Calculated properties

r2SCAN predicts that behierite (TaBO₄) has a modulus of rigidity (G) of 171 GPa and a modulus of elasticity of 432 GPa. VASP (PBE) with frozen cores gives strained W (glide −1%, normal +1%) a modulus of rigidity of 148 GPa, a (C_11 − C_12)/2 of 156 GPa and a Peierls–Nabarro stress of 1.14 GPa.